Calculated properties

4H-silicon carbide, Si vacancy complexed with a N atom occupying a C lattice site, 4H polytype, charge -1, spin 1, on the hexagonal site of C and the quasi-cubic site of Si, about Cs symmetry, nucleus: Si with 4 C at 1.82 to 1.90 Å, 1.82 Å from the atom with the most spin, mean of 2 alike, the lower in isotropic coupling's size of 2 such / PBEsol on HSE06 geometries / integrated spin magnetization in the atom's Voronoi volume 0.007 electrons
HCHO adsorbate on a Si/Ti-terminated (131) slab of C54-type TiSi$_{2}$ (bulk axes a < b < c) / detailed balance with unit sticking on optB88-vdW//rev-vdW-DF2 (remark: the same calculation in rev-vdW-DF2 missed its lab check on binding energies) / lg(k$_{des}$/s⁻¹) at T = 200 °C -6.8 / lg(k$_{des}$/s⁻¹) at T = 300 °C -2.7 / lg(k$_{des}$/s⁻¹) at T = 400 °C 0.2
perovskite SrTiO3 with 4 La for Sr and 4 Al for Ti in 8 formula units, one quasi-random cell, stress-free, space group Cc / r2SCAN+rVV10 (remark: not checked against measurements) / ECN of La 10.9 / largest deviation of La from its ideal lattice site 0.13 Å / average Ti–ligand bond length 1.939 Å / shortest Ti bond length 1.904 Å / ECN of Ti 6 / largest deviation of Ti from its ideal lattice site 0.04 Å
an adlayer of OH on Al/Ir-terminated IrAl(110), 1.02 nm² cell / optB88-vdW//rev-vdW-DF2 (remark: not checked against measurements; the surface itself rearranges) / E$_{f}$ per adsorbate at 11.7 nm⁻² (average, referenced to H$_{2}$O(g) and H$_{2}$(g)) -0.79 eV / E$_{f}$ per adsorbate at 13.7 nm⁻² (average, referenced to H$_{2}$O(g) and H$_{2}$(g)) -0.77 eV / E$_{f}$ per adsorbate at 15.6 nm⁻² (average, referenced to H$_{2}$O(g) and H$_{2}$(g)) -0.71 eV
initially bare NiAl(110), after adsorbing 17.3 Br per nm², removal of one surface atom as AlBr3(g), 0.92 nm² cell / RPBE//r2SCAN+rVV10 (remark: not checked against measurements; a rebuilt layer, which a real surface needn't reach; an upper bound) / energy required for removal at the least strongly held site found, any ligands being taken from the surface -2.14 eV
unsupported 8-cation-layer ZrO$_{2}$ (100) slab cleaved from the tetragonal P42/nmc phase, indexing cell: 3.6 × 3.6 × 5.2 Å, surface substitution: O → 2 Cl, count on each face: 1 per 37 Å² cell / PBEsol on r2SCAN+rVV10 geometries (remark: not checked against measurements; rough, as the bare film leaves this phase) / substitution energy per O replaced with 2 Cl, relative to the clean slab, with HCl as reactant and H$_{2}$O as by-product (negative if exothermic) -1.686 eV
adsorbed AlF$_{3}$ on Rh(211) / rev-vdW-DF2 / ΔE$_{ZPE}$ upon adsorption 0.01 eV / net Bader charge of the adsorbate -0.07 e / work function change upon adsorption at one adsorbate per 1.07 nm² 0.48 eV / highest harmonic wavenumber of the adsorbate 714 cm^-1
gas-phase dissociation ZrCl(OMe)2⁺ → ZrCl(OMe)⁺ + OCH3 / ωB97M-V//ωB97X-D3(BJ) (remark: not checked against measurements) / ΔE$_{diss}$(0 K) 5.12 eV
Au-for-Se substitution in a freestanding monolayer of InSe / rev-vdW-DF2 (remark: a lower bound, as the guest's own compounds aren't counted; not checked against measurements) / neutral defect formation energy (In-rich, Au from fcc Au) 1.62 eV / neutral defect formation energy (Se-rich, Au from fcc Au) 2.51 eV
one Ir adatom on free-standing monolayer 1H-MoS$_{2}$ with a 21.8° pentagon/heptagon tilt grain boundary (Mo-Mo bonded) / r2SCAN+rVV10 (remark: this method missed its lab check) / adsorption energy at the most stable site, relative to the isolated atom (positive = bound) 6.42 eV / energy of the transition state for crossing the sheet, with the free atom as zero -5.23 eV / adsorption energy at the most stable site relative to bulk Ir, negative if more stable than the bulk 1.16 eV / formation energy of the pass-through transition state, referenced to bulk Ir 2.36 eV / energy at the global minimum site vs. adatom on the pristine sheet -3.22 eV / saddle-point energy for permeation through the sheet, relative to an adatom on the pristine sheet -2.03 eV
unsupported 6-cation-layer HfO$_{2}$ (001) slab cleaved from the tetragonal P42/nmc phase, 2 adsorbed HF per face per 25 Å² surface unit cell, indices based on a 3.6 × 3.6 × 5.2 Å unit cell / HSE06 on r2SCAN+rVV10 geometries (remark: not checked against measurements) / relative energy of the parent bulk polymorph, referenced to bulk monoclinic P21/c 154.7 meV per cation
adsorbed GeH$_{4}$ on alpha-cristobalite SiO$_{2}$(101), 4.9 single SiOH/nm², adsorbed without dissociation, 0.61/nm² / r2SCAN+rVV10 (remark: this method missed its lab check) / electronic adsorption energy ΔE$_{ads}$, exothermic negative -0.22 eV
gas-phase dissociative electron attachment e⁻ + GeH3(NEtMe) → GeH3⁻ + NEtMe / B2GP-PLYP-D3(BJ)//ωB97X-D3(BJ) (remark: not checked against measurements) / 0 K thermochemical threshold energy 1.51 eV
Pca2₁ ZrO$_{2}$ with 18.8% Lu on cation sites, compensated by vacancies on 4.69% of O sites, fully relaxed Zr$_{26}$Lu$_{6}$O$_{61}$ supercell, one special quasi-random structure / r2SCAN+rVV10 (remark: the polar phase is strongly distorted) / mass density 6.652 g/cc / effective frequency of the polar phonons 268 cm^-1
amorphous phase of In-Ga-Zn-O with 2:1:1 cation stoichiometry, O atom (of a hydroxyl; neighbours In at 2.15 Å (which has 5 O), In at 2.25 Å (5 O), In at 2.35 Å (4 O); H at 0.981 Å; 0.98 Å from the defect) at interstitial H (charge -1; as a hydroxyl; nearest metals In at 2.5 Å, In at 2.7 Å, Zn at 2.7 Å, In at 2.8 Å and Ga at 3.0 Å) / HSE06 on r2SCAN geometries (remark: such values missed their lab check; a learned potential made the glass; metals trap two of the electrons, and in HSE06 such forms are almost never as stable as charge +1; includes a lasting rearrangement of the glass) / ¹⁷O NMR quadrupolar coupling parameter C_Q -5.59 MHz / η$_{Q}$ 0.52
amorphous phase of In-Ga-Zn-O with 1:3:6 cation stoichiometry, O atom (bonded to 2 In and 2 Zn; 3.18 Å from the defect) at interstitial H (charge -1; as a hydroxyl; nearest metals Zn at 2.4 Å, Zn at 2.4 Å, Zn at 2.6 Å, Zn at 2.7 Å and In at 2.7 Å) / r2SCAN meta-GGA (remark: not checked against measurements; a learned potential made the glass; it may ionize in a larger cell; metals trap two of the electrons, and in HSE06 such forms are almost never as stable as charge +1; without the cell's charged background, about 0.2 eV higher per unit of positive charge; with the core hole its sign may differ) / O 1s BE shift (initial state only) vs. mean O BE of the defect-free film -0.21 eV / initial-state contribution to the O 1s binding energy shift, referenced to the same atom with no defect present -0.14 eV
bare Co(0001), C atom (in CH3In; bonded to 3 H and In) of reacted InMe3 (split into CH3In (on Co) and 2 × CH3 (on Co)), coverage 1.19 per nm² / r2SCAN ΔSCF on r2SCAN+rVV10 geometries (remark: its lab check passed, but had no case like this; other products may be lower; the hole is probably overscreened in this small cell; a charge-transfer final state, so the main line may lie higher) / Fermi-referenced C 1s XPS binding energy calibrated to a single measured peak 284.00 eV
amorphous In-Ga oxide (In:Ga = 1:5), O atom (bonded to 1 In and 2 Ga; 3.47 Å from the defect) at interstitial H (charge +1; as a hydroxyl; nearest metals Ga at 2.3 Å, Ga at 2.4 Å, Ga at 2.5 Å, Ga at 2.8 Å and Ga at 3.4 Å) / r2SCAN meta-GGA (remark: not checked against measurements; a learned potential made the glass; includes a lasting rearrangement of the glass; without the cell's charged background, about 0.2 eV higher per unit of positive charge; with the core hole its sign may differ) / O 1s BE shift (initial state only) vs. mean O BE of the defect-free film -0.35 eV / initial-state contribution to the O 1s binding energy shift, referenced to the same atom with no defect present 0.01 eV
V_O defect in the interface region of a-HfO$_{2}$ on a-In$_{3}$GaZn$_{2}$O$_{8}$, 4.0 Å deep in the a-In$_{3}$GaZn$_{2}$O$_{8}$ layer measured from interface 1, bonded to 3 In and 1 Zn / HSE06 hybrid DFT (remark: one site in one model; one charge is only metastable; the glass itself may hold the carrier; the defect moves or rebonds away from this site; not converged with the cell's size; a lower structure may be missing; this method missed its lab check; includes rebonding) / mass-weighted displacement ΔQ between charge states +2 and 0 15.5 amu^½ Å
Si(110):H with one Si–H bond per top-layer atom, reaction Si-H* + SiH3Me → Si-SiH2Me* + H2 (SiH3Me = methylsilane), cell footprint 1.25 nm², gas pressure set to 10 Pa / transition-state theory on r2SCAN+rVV10 (remark: this method missed its lab check on sticking probabilities; a lower path may exist) / Arrhenius activation energy at 250 °C, relative to the adsorbed state 2.39 eV / log10 of the prefactor of the reaction from the adsorbed state in s⁻¹ at 250 °C 11.8 / log10 of the first-order rate constant for reaction of the adsorbed species, in s⁻¹, at 250 °C -11.2 / log10(k$_{rev}$/s⁻¹) at 250 °C -12.4 / log10 of the reactive uptake coefficient at 250 °C -24.8
gas-phase complex formed between AlCl3 and (CH3)2NNH2 before protolysis releases HCl and leaves Al(CH3N(CH3)NH)Cl2, singlet / r2SCAN-D4//ωB97X-D3(BJ) (remark: not checked against measurements) / relative enthalpy at 298 K (vs. separated reactants) -179.4 kJ mol⁻¹
atomic F adsorbed on bare WC(0001), ending in W, coverage 1.14 per nm² / r2SCAN+rVV10 (remark: this method missed its lab check) / electronic adsorption energy ΔE$_{ads}$, exothermic negative -5.28 eV / ΔE$_{ads}$ relative to ½ F$_{2}$(g) -4.42 eV
gas-phase dissociative ionization e⁻ + Ga(EtCp) → Ga⁺ + EtCp + 2 e⁻ / CCSD(T)//ωB97X-D3(BJ) (remark: not checked against measurements) / 0 K thermochemical threshold energy 9.58 eV
polar orthorhombic (Pca21) ZrO2 with Ga on 6.25% of the cation sites and compensating vacancies on 1.56% of the O sites, (111) film at -1% biaxial strain, one quasi-random Zr30Ga2O63 cell, single domain, axis 1 the long one and 3 along the polarization as counted from fluorite / r2SCAN+rVV10 (remark: not checked against measurements; the polar phase is strongly distorted; functionals disagree widely) / piezoelectric modulus e$_{33}$ -1.68 C/m²